tetragonal SbAlO3 in No. 99, with the lattice vectors of SbFeO3; DFT-r2SCAN; hole effective mass (harmonic mean over directions) 0.569 m_e
orthorhombic SnHfO4 in No. 65, [001] axis strained uniaxially by -1.2%; optB88-vdW; calculated minimum vertical band gap 2.528 eV
tetragonal TiSnBa2O6 in No. 123, [100] axis strained uniaxially by +3%; DFT-PBE; electron effective mass 0.28 m_e
tetragonal PdPtNb6 in No. 123; r²SCAN+rVV10; average DOS within approximately ±0.2 eV of the Fermi level 0.975 states/eV per atom